{"formula": "the reaction Ru(cyclo[C(CHCH3)CHCHCHCHCH])* → Ru* + cyclo[C(CHCH3)CHCHCHCHCH]* on Ru(10-11)", "xc": "rev-vdW-DF2", "remark": "this method missed its lab check; close to its periodic image, so may depend on the cell's size", "activation energy from the adsorbed reactant [eV]": 1.11}
{"formula": "C2H5* dissociation to C2H4* + H* over ε-TaN(10-11) with N termination", "xc": "optB88-vdW//rev-vdW-DF2", "remark": "the same calculation in rev-vdW-DF2 missed its lab check", "activation energy from the adsorbed reactant [eV]": 0.37}
{"formula": "surface reaction CH3NHCCH2_ads → CH2CNHCH2_ads + H_ads on CoSi(100), Co/Si termination", "xc": "rev-vdW-DF2", "remark": "this method missed its lab check", "activation energy from the adsorbed reactant [eV]": 0.94}
{"formula": "reaction RhCp(CO)2* → Rh(cyclo[CCHCHCHCH])(CO)2* + H* on Rh(111) precovered with 10.2 O per nm²", "case": "slab cell with a surface area of 1.57 nm²", "xc": "rev-vdW-DF2", "remark": "this method missed its lab check on clean surfaces' barriers", "activation energy from the adsorbed reactant [eV]": 1.70, "E_a,app (from the gas-phase reactant) [eV]": -0.58, "difference in gas-referenced transition-state energy between the covered and clean surfaces (covered − clean) [eV]": 2.06}
{"formula": "reaction H2* → 2 H* on Ru/Si-terminated CsCl-type RuSi(110)", "xc": "optB88-vdW//rev-vdW-DF2", "remark": "the same calculation in rev-vdW-DF2 missed its lab check", "activation energy from the adsorbed reactant [eV]": 0.12, "E_a,app (from the gas-phase reactant) [eV]": -0.14}
{"formula": "surface reaction MoBr(ads) → Mo(ads) + Br(ads) on Si-terminated t-MoSi2(112), t = tetragonal", "xc": "RPBE//rev-vdW-DF2", "activation energy from the adsorbed reactant [eV]": 0.97}
{"formula": "reaction Sc(N(CH3)2)3* → Sc(N(CH3)2)2* + N(CH3)2* on Al/Sc-terminated Al3Sc(111)", "xc": "RPBE//rev-vdW-DF2", "activation energy from the adsorbed reactant [eV]": 0.48, "E_a,app (from the gas-phase reactant) [eV]": -0.27}
{"formula": "surface reaction AlH2(CH2CHCH2)_ads → AlH(CH2CHCH2)_ads + H_ads on RhAl(110), Al/Rh termination", "xc": "r²SCAN+rVV10//rev-vdW-DF2", "remark": "the same calculation in rev-vdW-DF2 missed its lab check", "activation energy from the adsorbed reactant [eV]": 0.03, "E_a,app (from the gas-phase reactant) [eV]": -3.63}
{"formula": "dissociation of adsorbed CFO into adsorbed CO and F on Ir(211)", "xc": "optB88-vdW//rev-vdW-DF2", "remark": "the same calculation in rev-vdW-DF2 missed its lab check; the saddle is mainly another motion than the bond's breaking", "activation energy from the adsorbed reactant [eV]": 0.51}
{"formula": "breakdown of CH3CH(CH3)NCHCO already adsorbed on nickel (111) into CH3CH(CH3)NCH* and CO*", "xc": "r²SCAN+rVV10//rev-vdW-DF2", "remark": "the same calculation in rev-vdW-DF2 missed its lab check", "activation energy from the adsorbed reactant [eV]": 0.43}
{"formula": "H atom transfer from adsorbed CH3NC(CH3)NCH2 to the Al-terminated RuAl(100) surface, leaving CH3NC(CH3)NCH*", "xc": "rev-vdW-DF2", "remark": "this method missed its lab check", "activation energy from the adsorbed reactant [eV]": 1.47, "E_a,app (from the gas-phase reactant) [eV]": -1.95}
{"formula": "breakup of surface-bound SiBrI into surface-bound SiI and Br fragments on (021)-oriented, Si-terminated C49 TiSi2 (crystal axes chosen so that a < c < b)", "xc": "RPBE//rev-vdW-DF2", "remark": "the surface itself rearranges", "activation energy from the adsorbed reactant [eV]": 0.20}
{"formula": "surface reaction CH2NH_ads → CH2N_ads + H_ads on IrAl(110), Al/Ir termination", "xc": "r²SCAN+rVV10//rev-vdW-DF2", "remark": "the same calculation in rev-vdW-DF2 missed its lab check", "activation energy from the adsorbed reactant [eV]": 1.16, "E_a,app (from the gas-phase reactant) [eV]": -0.71}
{"formula": "SiCl2F_ads → SiCl2_ads + F_ads on silicon-terminated tetragonal WSi2(112)", "xc": "optB88-vdW//rev-vdW-DF2", "remark": "the same calculation in rev-vdW-DF2 missed its lab check", "activation energy from the adsorbed reactant [eV]": 0.88}
{"formula": "CH3CNCH2(a) → CH2CNCH2(a) + H(a) on the Al-terminated (001) face of θ-CuAl2", "xc": "optB88-vdW//rev-vdW-DF2", "remark": "the same calculation in rev-vdW-DF2 missed its lab check", "activation energy from the adsorbed reactant [eV]": 1.09}
{"formula": "Al(CH3)2F* dissociation to Al(CH3)F* + CH3* on Al3Ti(110)-Al", "xc": "r²SCAN+rVV10//rev-vdW-DF2", "remark": "the same calculation in rev-vdW-DF2 missed its lab check; the top lies below the separated reactants or products", "activation energy from the adsorbed reactant [eV]": 0.03, "E_a,app (from the gas-phase reactant) [eV]": -1.53}